Calculated properties

formula, space group, functional, mean electron mass [m_e]
AlIn2P2As, "Imm2, no. 44", GLLB-SC, 0.11